Computed values

With rev-vdW-DF2, we obtain for the reaction Ta(CH3C(CH2)(CH3)N)(N(CH3)2)3* → Ta(N(CH3)2)3* + CH3C(CH2)(CH3)N* on Al-terminated Al3Ta(110) (remark: this method puts whole depositions too far uphill) a reaction energy with each species adsorbed separately of 0.56 eV. With ωB97M-V//r2SCAN+rVV10, we obtain for the reaction aniline → NHPh* + H* (by N-H scission, opening one of the surface's Si-N bonds) on β-phase Si₃N₄(0001) covered by 6.0 OH and 6.0 NH per nm² (surface cell area 1.50 nm²) (remark: not checked against measurements; the slab has a lower form) a ΔE, separated reactants → adsorbed products of 0.97 eV. Calculations on CH₄* → CH₃* + H* on Ir(111) precovered with 5.8 I/nm² (supercell area of 1.03 nm²) with r2SCAN+rVV10//rev-vdW-DF2 (remark: not checked against measurements) yield a reaction energy with each species adsorbed separately of -0.07 eV. Calculations on the elementary step SiFI* → SiF* + I* on the Ru/Si-terminated (110) surface of RuSi in the CsCl structure type with RPBE//rev-vdW-DF2 (remark: not checked against measurements) yield a reaction energy with each species adsorbed separately of -0.18 eV.